First-principles data

r²SCAN+U+rVV10 predicts that NaCu2ZrCl8 in P-1 has an electric field gradient V_zz at Na of -0.52 ×10²¹ V/m², an EFG asymmetry parameter η at the Na site of 0.99, a Na quadrupolar coupling magnitude of 1.31 MHz, a highest nuclear quadrupole resonance frequency of sodium of 0.753 MHz, an electric field gradient V_zz at Cu of -8.66 ×10²¹ V/m² and an EFG asymmetry parameter η at the Cu site of 0.50.

r2SCAN gives M-LiTa3O8 an average Bader volume of Li of 3.3 Å3, an average Bader volume of Ta of 9.2 Å3 and an average Bader volume of O of 13.3 Å3.